First-principles data

amorphous 1:4:1 indium-gallium-zinc oxide, O atom (bonded to 3 Ga; 3.65 Å from the defect) (the lower in coupling of 2 such) at an O vacancy holding two H (charge +2; as one H on metal and a hydroxyl; the missing O was bonded to 2 Ga and 1 Zn; nearest metals Ga at 1.9 Å, Ga at 2.2 Å, Zn at 2.6 Å, Ga at 3.0 Å and Ga at 3.6 Å)
functional: LAK on r2SCAN geometries
remark: such values missed their lab check; a learned potential made the glass
quadrupole coupling C_Q of ¹⁷O: 5.55 MHz

amorphous In-Zn oxide (In:Zn = 2:1), O atom (bonded to 3 In and 1 Zn; 3.61 Å from the defect) at an O vacancy (charge 0; the missing O was bonded to 3 In; nearest metals In at 1.3 Å, In at 1.7 Å, In at 3.4 Å, Zn at 3.5 Å and In at 3.5 Å)
functional: HSE06 on r2SCAN geometries
remark: such values missed their lab check; a learned potential made the glass; the structure isn't a minimum in HSE06; it may ionize in a larger cell; includes a lasting rearrangement of the glass
quadrupole coupling C_Q of ¹⁷O: -2.62 MHz

amorphous In-Ga oxide (In:Ga = 1:1), O atom (bonded to 3 Ga at 1.89 to 2.01 Å), defect-free, quenched sample 5
functional: r2SCAN
remark: such values missed their lab check; a learned potential made the glass
quadrupole coupling C_Q of ¹⁷O: 4.59 MHz
field-gradient asymmetry η: 0.38

amorphous ternary oxide containing gallium and zinc in a mole ratio of 1 to 1, O atom (bonded to 2 Ga and 1 Zn at 1.81 to 1.92 Å), pristine, quenched model 8
functional: HSE06 on r2SCAN geometries
remark: such values missed their lab check; a learned potential made the glass
quadrupole coupling C_Q of ¹⁷O: 5.52 MHz